First-principles data

Within HSE06+D3(BJ), the neutral indium vacancy (next to 1 Ga and 3 S) in rhombohedral InGaSSe (R3m, No. 160) (32-atom supercell, referenced to the pure elements) (remark: doubtful: it includes the strain energy of another functional's geometry) is found to have a formation energy of 4.12 eV.
The neutral arsenic vacancy (site 3 of 4) in orthorhombic In2GaAs2Sb (Pmm2, No. 25) (24-atom supercell, referenced to the pure elements) was studied in vdW-DF2 (remark: doubtful: it includes the strain energy of another functional's geometry), where its formation energy equals 0.88 eV.
Within SevenNet-0 (machine-learned potential), the neutral zirconium vacancy (site 3 of 3) in tetragonal Zr3Nb3C2N4 (P4mm, No. 99) (48-atom supercell, referenced to the pure elements) is found to have a formation energy of 3.62 eV.
Within HSE06, the neutral copper vacancy (site 2 of 4) in trigonal intermetallic AgCu8In3 (P3m1, No. 156) (36-atom supercell, referenced to the pure elements) (remark: doubtful: it includes the strain energy of another functional's geometry) is found to have a formation energy of 0.52 eV.
Within MS-PBEl, the neutral sodium self-interstitial in tetragonal sodium uranium oxide Na4UO5 (I4/m, No. 87) (40-atom supercell, referenced to the pure elements) (remark: doubtful: it includes the strain energy of another functional's geometry) is found to have a formation energy of 0.92 eV.
A neutral aluminum-on-germanium antisite in tetragonal palladium aluminum germanide Pd7AlGe2 (I4/mmm, No. 139) (30-atom supercell, referenced to the pure elements) was studied in r2SCAN, where its formation energy equals -0.63 eV.
A neutral Zn vacancy (next to 4 Se) in Zn4Se3Te (Amm2) (32-atom cell, from the pure elements) was studied in PBEsol, where its formation energy equals 2.78 eV.
A neutral Ga-on-Al antisite in BeGaAlTe4 (I-4) (35-atom cell, from the pure elements) was studied in HSE06, where its formation energy equals 0.35 eV.
Within r2SCAN, a neutral gold-on-zirconium antisite in tetragonal intermetallic ZrRuAu2 (P4/mmm, No. 123) (32-atom supercell, referenced to the pure elements) is found to have a formation energy of 3.21 eV.
The neutral antimony vacancy (site 4 of 4) in triclinic ordered GaAs0.5Sb0.5 (P1, No. 1) (48-atom supercell, referenced to the pure elements) was studied in optPBE-vdW (remark: doubtful: it includes the strain energy of another functional's geometry), where its formation energy equals 1.38 eV.
A neutral Al vacancy (next to 1 Ga and 3 Te) in Ga3AlTeSe3 (P3m1) (64-atom cell, from the pure elements) was studied in PET-OMat-S+D3(BJ) (machine-learned potential), where its formation energy equals 1.85 eV.
The neutral iridium vacancy (site 3 of 3) in triclinic intermetallic Ti4Ir3 (P-1, No. 2) (supercell size: 28 atoms, chemical potential limit: Ti-rich) was studied in r2SCAN+SOC (remark: doubtful: it includes the strain energy of another functional's geometry), where its formation energy equals 0.25 eV.